Simulation summary

At the DFT-r2SCAN level, a Zn atom (bonded to 4 O at 1.91 to 2.10 Å) in amorphous Ga-Zn-O with Ga:Zn = 1:5 (pristine structure from quench run 6) (remark: such values missed their lab check; a learned potential made the glass) shows a quadrupole coupling C_Q of ⁶⁷Zn of 19.0 MHz and a field-gradient asymmetry η of 0.77.
According to DFT-r2SCAN, a Zn atom (bonded to 4 O; 3.45 Å from the defect) at an O vacancy holding two H (charge +2; as one H on metal and a hydroxyl; the missing O was bonded to 4 Zn; nearest metals Zn at 1.9 Å, Zn at 2.0 Å, Zn at 2.2 Å, Zn at 2.4 Å and Zn at 2.7 Å) in amorphous In-Zn-O with In:Zn = 1:5 (remark: such values missed their lab check; a learned potential made the glass; the sign means little, as η is near 1) has a quadrupole coupling C_Q of ⁶⁷Zn of 21.7 MHz and a field-gradient asymmetry η of 0.97.
At the LAK on r2SCAN geometries level, a Zn atom (bonded to 4 O; 2.48 Å from the defect) at interstitial H (charge +1; as a hydroxyl; nearest metals Zn at 2.5 Å, Ga at 2.5 Å, Zn at 2.6 Å, Zn at 2.9 Å and Zn at 3.1 Å) in amorphous Ga-Zn-O with Ga:Zn = 1:2 (remark: such values missed their lab check; a learned potential made the glass) shows a quadrupole coupling C_Q of ⁶⁷Zn of 29.5 MHz.
According to HSE06 on r2SCAN geometries, a Zn atom (bonded to 4 O; 3.33 Å from the defect) at an O vacancy holding two H (charge +2; as one H on metal and a hydroxyl; the missing O was bonded to 3 In and 1 Zn; nearest metals Zn at 1.8 Å, In at 2.2 Å, In at 2.3 Å, In at 2.8 Å and In at 3.0 Å) in amorphous In-Zn oxide (In:Zn = 1:1) (remark: such values missed their lab check; a learned potential made the glass; the sign means little, as η is near 1) has a quadrupole coupling C_Q of ⁶⁷Zn of -17.8 MHz.
According to HSE06 on r2SCAN geometries, a Zn atom (bonded to 3 O and 1 H; to 4 O without the defect; 1.67 Å from the defect) at an O vacancy holding one H (charge -1; as H on metal; the missing O was bonded to 4 Zn; nearest metals Zn at 1.7 Å, Zn at 1.8 Å, Zn at 2.3 Å, Zn at 3.2 Å and Zn at 3.4 Å) in amorphous In-Zn-O with In:Zn = 1:2 (remark: such values missed their lab check; a learned potential made the glass; it may ionize in a larger cell; metals trap two of the electrons, and in HSE06 such forms are almost never as stable as charge +1; includes a lasting rearrangement of the glass; the sign means little, as η is near 1) has a quadrupole coupling C_Q of ⁶⁷Zn of -12.5 MHz.
According to HSE06 on r2SCAN geometries, a Zn atom (bonded to 4 O; 2.90 Å from the defect) (the lower in coupling of 2 such) at interstitial H (charge -1; as H on metal; nearest metals Zn at 1.7 Å, Zn at 1.8 Å, Zn at 2.9 Å, Zn at 2.9 Å and In at 3.1 Å) in amorphous indium gallium zinc oxide with an atomic ratio of In:Ga:Zn = 5:1:6 (remark: such values missed their lab check; a learned potential made the glass; usually not the lowest form at this charge) has a quadrupole coupling C_Q of ⁶⁷Zn of -12.5 MHz.
According to DFT-r2SCAN, a Zn atom (bonded to 4 O at 1.96 to 2.09 Å) in amorphous In-Zn oxide (In:Zn = 1:3) (defect-free, quenched sample 5) (remark: such values missed their lab check; a learned potential made the glass) has a quadrupole coupling C_Q of ⁶⁷Zn of 18.5 MHz and a field-gradient asymmetry η of 0.36.
According to DFT-r2SCAN, a Zn atom (with a share of the trapped electrons; neighbours O at 1.85, 1.85 and 1.99 Å; nearest metal Ga at 2.83 Å; 2.65 Å from the defect) at an O vacancy (charge 0; the missing O was bonded to 4 Zn; nearest metals Zn at 1.6 Å, Zn at 1.8 Å, Zn at 1.9 Å, Zn at 2.6 Å and Ga at 3.5 Å) in amorphous indium gallium zinc oxide with an atomic ratio of In:Ga:Zn = 1:3:6 (remark: such values missed their lab check; a learned potential made the glass) has a quadrupole coupling C_Q of ⁶⁷Zn of 49.1 MHz and a field-gradient asymmetry η of 0.83.
According to DFT-r2SCAN, a Zn atom (bonded to 4 O at 1.90 to 2.11 Å) in amorphous InGaZnO4 (cooled at 3 K/ps) (defect-free, quenched sample 6) (remark: such values missed their lab check; a learned potential made the glass) has a quadrupole coupling C_Q of ⁶⁷Zn of 25.3 MHz and a field-gradient asymmetry η of 0.72.
According to HSE06 on r2SCAN geometries, a Zn atom (neighbours O at 1.91, 1.96 and 2.04 Å; H at 1.72 Å; nearest metal Zn at 2.76 Å; 1.72 Å from the defect) at an O vacancy holding two H (charge 0; as two H on metals; the missing O was bonded to 1 In, 1 Ga and 2 Zn; nearest metals Zn at 1.9 Å, Zn at 2.0 Å, In at 2.2 Å, Ga at 2.3 Å and Ga at 3.6 Å) in amorphous indium gallium zinc oxide with an atomic ratio of In:Ga:Zn = 1:4:1 (remark: such values missed their lab check; a learned potential made the glass; includes a lasting rearrangement of the glass) has a quadrupole coupling C_Q of ⁶⁷Zn of -21.5 MHz and a field-gradient asymmetry η of 0.80.
At the HSE06 on r2SCAN geometries level, a Zn atom (bonded to 4 O; 2.52 Å from the defect) at interstitial H (charge -1; as a hydroxyl; nearest metals Ga at 2.5 Å, Zn at 2.5 Å, Ga at 2.5 Å, Ga at 2.7 Å and Ga at 2.8 Å) in amorphous Ga-Zn-O with Ga:Zn = 2:1 (remark: such values missed their lab check; a learned potential made the glass; metals trap two of the electrons) shows a quadrupole coupling C_Q of ⁶⁷Zn of -13.8 MHz.
According to HSE06 on r2SCAN geometries, a Zn atom (bonded to 4 O; 3.89 Å from the defect) at an O vacancy (charge 0; the missing O was bonded to 2 Ga and 1 Zn; nearest metals Ga at 1.5 Å, Ga at 1.7 Å, Zn at 2.0 Å, Zn at 3.5 Å and Ga at 3.6 Å) in amorphous In-Ga-Zn oxide (In:Ga:Zn = 1:1:2) (remark: such values missed their lab check; a learned potential made the glass) has a quadrupole coupling C_Q of ⁶⁷Zn of -14.6 MHz.
At the LAK on r2SCAN geometries level, a Zn atom (bonded to 4 O; 3.57 Å from the defect) at interstitial H (charge -1; as a hydroxyl; nearest metals Zn at 2.2 Å, Zn at 2.3 Å, Ga at 2.4 Å, Ga at 2.5 Å and Zn at 2.6 Å) in amorphous Ga-Zn-O with Ga:Zn = 1:1 (remark: such values missed their lab check; a learned potential made the glass; metals trap two of the electrons; includes a lasting rearrangement of the glass) shows a quadrupole coupling C_Q of ⁶⁷Zn of 41.6 MHz.
According to HSE06 on r2SCAN geometries, a Zn atom (bonded to 4 O; 3.14 Å from the defect) at interstitial H (charge -1; as H on metal; nearest metals Zn at 2.0 Å, In at 2.0 Å, Zn at 2.0 Å, Zn at 2.3 Å and Zn at 3.1 Å) in amorphous In-Zn-O with In:Zn = 2:1 (remark: such values missed their lab check; a learned potential made the glass; it may ionize in a larger cell; usually not the lowest form at this charge; the sign means little, as η is near 1) has a quadrupole coupling C_Q of ⁶⁷Zn of 10.5 MHz.
According to DFT-r2SCAN, a Zn atom (bonded to 5 O; to 4 O without the defect; 2.51 Å from the defect) at interstitial H (charge -1; as a hydroxyl; nearest metals Ga at 2.4 Å, Zn at 2.5 Å, Zn at 2.5 Å, Ga at 2.6 Å and Ga at 2.7 Å) in amorphous Ga-Zn-O with Ga:Zn = 5:1 (remark: such values missed their lab check; a learned potential made the glass; metals trap two of the electrons; includes a lasting rearrangement of the glass) has a quadrupole coupling C_Q of ⁶⁷Zn of -26.6 MHz and a field-gradient asymmetry η of 0.08.